Experiment gives PbHfO3 (Pbam) a bulk modulus of 142 GPa (orthorhombic perovskite). Within PBEsol, Reuss's bound at 300 K, on the crystal relaxed again in that, PbHfO3 (space group Pbam) is found to have a bulk modulus K of 129 GPa.